Computed values

At the SevenNet-l3i5 (machine-learned potential) level, a (010)-oriented surface of Pb₃CdSeTe₃ (Cm) (4.4-Å-thick slab) shows a γ_surf of 0.11 J/m².

At the MACE-MPA-0 (machine-learned potential) level, a (110)-oriented surface of Ca₂PtAu (P4/mmm) (9.9-Å-thick slab) shows a γ_surf of 0.60 J/m².

According to BEEF-vdW, a neutral Y interstitial in Y2Ru3CoSi4 (P-4m2) (30-atom cell, from the pure elements) (remark: doubtful: it includes the strain energy of another functional's geometry) has a formation enthalpy of 5.88 eV.

According to DFT-PBEsol, a neutral vacancy on the Hf sublattice (V_Hf) in Hf₂GaC (R-3m) (supercell of 28 atoms) has a mean density of states in a window of roughly ±0.4 eV centred on EF of 0.427 states/eV per atom.

According to DFT-HSE06, a (10-10)-oriented surface of PtNi₃ (R-3m) (6.0-Å-thick slab) has a workfunction of 4.56 eV.

According to DFT-r2SCAN, a (100)-oriented surface of Ti₃MoN₂ (C2/m) (8.5-Å-thick slab) has a mean nearest-neighbor separation of 2.061 angstrom, a slab thickness d between the centres of the outermost atoms of 6.703 angstrom and a shortest interatomic distance of 2.000 angstrom.

At the DFT-PBEsol level, Bi₂Te₂S (P-1) shows a lattice parameter a of 4.309 angstrom, a b-axis lattice constant of 6.237 angstrom and a lattice parameter c of 12.01 angstrom.

According to DFT-r2SCAN, a (001)-oriented surface of SrMgAu (Pnma) (4.5-Å-thick slab) has a γ_surf of 0.61 J/m².

According to HISS, the (110) surface of RuAsSe (P21/c) (8.2 Å film) has a theoretical smallest direct gap of 1.054 eV.

According to OFR2, NbCr₂Se₂S₄ (Cm) has a magnetic moment of 0.56 μ_B/atom.

At the DFT-HSE06 level, a (010)-oriented surface of Sc₂Ga₃AlN₆ (Cmmm) (12.8-Å-thick slab) shows a γ_surf of 0.84 J/m².

At the WC level, HfNb₇Al₂C₆ (P3m1) shows a mean density of states in a window of roughly ±0.4 eV centred on EF of 0.249 states/eV per atom.

According to DFT-r2SCAN, Ag3SeF2 (Immm) has a mean density of states in a window of roughly ±0.2 eV centred on EF of 0.251 states/eV per atom.

At the DFT-r2SCAN level, a thin film exposing the (010) face of SrCaGa₂ (with a thickness of about 8 Å, orientation given in the ordered crystal's own axes) shows a workfunction of 2.72 eV.

According to DFT-HSE06, Y₆Cu₄AgAu (I4/mmm) has a mean density of states in a window of roughly ±0.4 eV centred on EF of 0.529 states/eV per atom, a Γ-point frequency of the computational cell's topmost phonon branch of 166.5 1/cm and an energy of mixing ΔE_mix (reference states: Y₃Cu₂Au and Y₃Cu₂Ag, both in space group P4/mmm) of -1.598 meV per atom.

At the DFT (LDA) level, a sheet of WReSe4 (Pmmn) (1 layer) (remark: doubtful: it includes the strain energy of another functional's geometry) shows a formation energy from the elements of -0.24 eV per atom.

At the HSE12 level, a (110)-oriented surface of V₅Mo₄Rh (P4/mmm) (4.3-Å-thick slab) shows a mean density of states in a window of roughly ±0.2 eV centred on EF of 0.664 states/eV per atom.

According to DFT-PBEsol, a (010)-oriented surface of Zr₂NiS₄ (Cm) (9.1-Å-thick slab) has a valence band maximum below the vacuum level of 4.71 eV.

According to HSEsol+SOC, B₇P₃As₂Sb₂ (R3m) has a theoretical widest band gap in the vicinity of the Fermi level of 0.557 eV and a theoretical E_LUMO − E_HOMO of 0.557 eV.

At the DFT-HSE06 level, Ru substituting for Rh in V7Rh (Im-3m) (1 in 4) shows a mean density of states in a window of roughly ±0.4 eV centred on EF of 0.943 states/eV per atom.

At the DFT-HSE06 level, caesium peroxide (CsO) (Cmce) shows a lattice parameter a of 7.553 angstrom, a b-axis lattice constant of 7.765 angstrom and a lattice parameter c of 7.233 angstrom.

According to DFT-r2SCAN, Pb₄AsI₅ (C2/m) has a formation energy from the elements of -0.73 eV per atom.

According to BEEF-vdW, a thin film exposing the (010) face of Mg₂Zn₃Al₂ (with a thickness of about 10 Å, orientation given in the ordered crystal's own axes) has a mean density of states in a window of roughly ±0.2 eV centred on EF of 0.424 states/eV per atom.

At the MS1 level, CuAgPbTe₃ (P1) shows a mean density of states in a window of roughly ±0.4 eV centred on EF of 0.473 states/eV per atom.

According to DFT-HSE06, the (10-10) surface of La3Pt2CuIn3 (P-62m) (13.3 Å film) has a theoretical bandgap of 0.00 eV.

According to DFT (LDA), a neutral Ti antisite on the Co site (Ti_Co) (8-fold site) in Ti₂Co₄Al₃ (P-3m1) (36-atom supercell, elemental reference states) (remark: doubtful: it includes the strain energy of another functional's geometry) has a formation enthalpy of 1.15 eV.

At the SevenNet-0 (machine-learned potential) level, Rb₂NiSb₂ (Cmcm) shows a formation energy from the elements of -0.34 eV per atom.

At the DFT-r2SCAN level, the (11-20) surface of RuCo5Ni (R3m) (5.0 Å film) shows a magnetic moment of 1.50 μ_B/atom.

At the DFT-PBEsol level, a neutral vacancy on the As sublattice (V_As) (site 1 of 4) in Ga₆AlP₃As₄ (Cm) (42-atom supercell, elemental reference states) shows a formation enthalpy of 2.92 eV.

At the rVV10 level, a Pb substitutional on In (Pb_In) (site 1 of 4) in In₄Ga₄Se₇Te (Pm) (1 out of 8) (remark: doubtful) shows a net spin magnetic moment per cell of 0.183 Bohr magnetons and a largest atomic spin magnetic moment of 0.029 Bohr magnetons.

At the DFT-r2SCAN level, a Si substitutional on Ga (Si_Ga) (site 1 of 3) in ScGa₃Al₃N₇ (R3m) (x_Si = 8.33%) shows a lattice parameter a of 2.949 angstrom, a lattice parameter c of 50.73 angstrom, an average distance from the dopant site to its 6 nearest neighbors of 1.976 angstrom and a per-atom volume change ΔV/V0 of -0.948 %.

At the DFT-HSE06 level, a (010)-oriented surface of Sn₂Ge₃S₂Se₃ (Cm) (4.0-Å-thick slab) shows a valence band maximum below the vacuum level of 5.28 eV.